First-principles data

4H-CSi [P6_3mc], As_Si–V_C complex, 4H polytype, charge +2, spin 1/2, on the hexagonal site of C and the hexagonal site of Si, about C3v symmetry, nucleus: C with 4 Si at 1.84 to 1.91 Å, 4.74 Å from the atom with the most spin, mean of 3 alike / DFT-HSE06 / principal ¹³C hyperfine value (smallest in size): 6.59 MHz / principal ¹³C hyperfine value (middle in size): 6.61 MHz / principal ¹³C hyperfine value (largest in size): 16.4 MHz / core-polarization part of the isotropic ¹³C hyperfine coupling: -3.01 MHz
C [Fd-3m], N_C–V_C complex, charge -1, spin 1, about C3v symmetry, nucleus: C with 3 C at 1.49 to 1.50 Å, with the most spin, mean of 3 alike / DFT-HSE06 / principal ¹³C hyperfine value (smallest in size): 109 MHz / principal ¹³C hyperfine value (middle in size): 109 MHz / principal ¹³C hyperfine value (largest in size): 193 MHz / core-polarization part of the isotropic ¹³C hyperfine coupling: -30.8 MHz